Within PBEsol on HSE06 geometries, Be on Si's site next to vanadium (V, which isn't a vacancy) on Si's site in 4H-SiC (space group P63mc) (4H polytype, charge -2, spin 1/2, on the hexagonal site of Si and the quasi-cubic site of Si, about Cs symmetry, nucleus: V with 4 C at 1.85 to 2.09 Å, part of the defect and with the most spin) (remark: not checked against measurements) is found to have a quadrupole coupling eQVzz/h of ⁵¹V of -5.01 MHz.